Calculated properties

We ran DFT (LDA) on the (110) surface of ZrNb2Mo in P4/mmm (6.8 Å film) and found that its near-Fermi-level density of states (DOS, window half-width ≈ 0.2 eV) is 1.340 states/eV per atom.
When the (101) surface of Sc2NiAl4Si2 in I4/mmm (7.8 Å film) is calculated with vdW-DF3-opt2, the near-Fermi-level density of states (DOS, window half-width ≈ 0.2 eV) is 0.529 states/eV per atom.
When the (11$\bar{2}$0) face of hexagonal MoWGe$_2$ in P$\bar{6}$m2 (6.3 Å slab) is calculated with DFT-r2SCAN, the near-Fermi-level density of states (DOS, window half-width ≈ 0.2 eV) is 0.584 states/eV per atom.
When the (11$\bar{2}$0) face of rhombohedral PdRh$_2$Ru in R$\bar{3}$m (4.0 Å slab) is calculated with DFT-r2SCAN, the near-Fermi-level density of states (DOS, window half-width ≈ 0.2 eV) is 1.711 states/eV per atom.
We ran r2SCAN+rVV10 on tetragonal CoB in I4$_1$/amd and found that its near-Fermi-level density of states (DOS, window half-width ≈ 0.2 eV) is 0.625 states/eV per atom.
When a (10$\bar{1}$0) surface slab of AlInPt$_4$Y$_2$ (~8 Å thick) is calculated with DFT-r2SCAN, the near-Fermi-level density of states (DOS, window half-width ≈ 0.2 eV) is 0.446 states/eV per atom.
When the (001) face of orthorhombic Au$_6$Pd$_5$Cr in Immm (11.9 Å slab) is calculated with DFT-r2SCAN (remark: not the ground state), the near-Fermi-level density of states (DOS, window half-width ≈ 0.2 eV) is 0.626 states/eV per atom, the near-E$_F$ spin polarization is 25.14 % and the maximum site-projected spin moment is 3.727 μ_B.
When a (110) surface slab of FeSi$_2$ (~8 Å thick) is calculated with GAM, the near-Fermi-level density of states (DOS, window half-width ≈ 0.2 eV) is 0.762 states/eV per atom.
When the (001) face of orthorhombic IrRu$_5$Ti$_6$ in Immm (6.5 Å slab) is calculated with r2SCAN+SOC, the near-Fermi-level density of states (DOS, window half-width ≈ 0.2 eV) is 0.720 states/eV per atom.
We ran optB86b-vdW on the (101) face of tetragonal Ag$_8$Y in I4/mmm (7.6 Å slab) (remark: doubtful) and found that its near-Fermi-level density of states (DOS, window half-width ≈ 0.2 eV) is 0.519 states/eV per atom.
We ran DFT-HSE06 on tetragonal Y$_2$Sb in I4/mmm and found that its near-Fermi-level density of states (DOS, window half-width ≈ 0.2 eV) is 0.947 states/eV per atom.
We ran DFT-PBEsol on the (110) face of tetragonal GaNbHf$_2$ in P4/mmm (4.9 Å slab) and found that its near-Fermi-level density of states (DOS, window half-width ≈ 0.2 eV) is 1.171 states/eV per atom.
When a (100) surface slab of Rh$_2$V (ca. 10 Å thick, outermost rhodium exchanged for nickel) is calculated with AM05, the near-Fermi-level density of states (DOS, window half-width ≈ 0.2 eV) is 1.129 states/eV per atom.
We ran DFT-PBEsol on the (11$\bar{2}$0) face of hexagonal AlInLa in P$\bar{6}$m2 (7.1 Å slab) and found that its near-Fermi-level density of states (DOS, window half-width ≈ 0.2 eV) is 0.890 states/eV per atom.
When tetragonal ZnIr$_3$Ru$_2$ in P4/mmm is calculated with DFT-PBEsol, the near-Fermi-level density of states (DOS, window half-width ≈ 0.2 eV) is 0.712 states/eV per atom, the G$_{VRH}$ is 169.0 GPa, the aggregate Young's modulus Y (VRH) is 426.8 GPa, the C11 is 633.2 GPa, the C12 is 114.7 GPa and the C13 is 198.6 GPa.
We ran HSE12 on the (10$\bar{1}$0) face of hexagonal Ni$_3$Ta$_2$Ge in P6$_3$/mmc (4.2 Å slab) and found that its near-Fermi-level density of states (DOS, window half-width ≈ 0.2 eV) is 0.586 states/eV per atom.
We ran DFT-r2SCAN on the (100) face of tetragonal GaCuSrN in P4/nmm (7.5 Å slab) (remark: doubtful) and found that its near-Fermi-level density of states (DOS, window half-width ≈ 0.2 eV) is 0.245 states/eV per atom.
When a (0001) surface slab of Sn$_3$Ni$_2$ (ca. 11 Å thick, outermost nickel exchanged for cobalt) is calculated with DFT-r2SCAN, the near-Fermi-level density of states (DOS, window half-width ≈ 0.2 eV) is 0.594 states/eV per atom, the near-E$_F$ spin polarization is -3.61 % and the maximum site-projected spin moment is 1.850 μ_B.
When the (100) face of orthorhombic In$_2$CuLa in Cmcm (9.0 Å slab) is calculated with DFT-HSE06, the near-Fermi-level density of states (DOS, window half-width ≈ 0.2 eV) is 0.406 states/eV per atom.
When the (110) face of tetragonal Al$_2$Zn$_2$Ca in P4/nmm (6.2 Å slab) is calculated with DFT-HSE06 (remark: doubtful), the near-Fermi-level density of states (DOS, window half-width ≈ 0.2 eV) is 0.431 states/eV per atom.
We ran DFT-PBEsol on a (100) surface slab of AlMn$_2$Si (roughly 8 angstroms thick, using the ordered phase's crystallographic axes, outermost aluminum atoms replaced by indium) and found that its near-Fermi-level density of states (DOS, window half-width ≈ 0.2 eV) is 0.680 states/eV per atom, its near-E$_F$ spin polarization is -5.87 % and its maximum site-projected spin moment is 2.734 μ_B.
We ran HISS on orthorhombic La$_3$B$_4$ in Immm and found that its near-Fermi-level density of states (DOS, window half-width ≈ 0.2 eV) is 0.514 states/eV per atom.
When the (11$\bar{2}$0) face of hexagonal Rh$_3$Cr in P$\bar{6}$m2 (8.0 Å slab) is calculated with r2SCAN+rVV10, the near-Fermi-level density of states (DOS, window half-width ≈ 0.2 eV) is 1.215 states/eV per atom.
When a (110) surface slab of GaNi$_2$Zr (ca. 8 Å thick, outermost gallium exchanged for indium) is calculated with DFT (LDA), the near-Fermi-level density of states (DOS, window half-width ≈ 0.2 eV) is 0.667 states/eV per atom.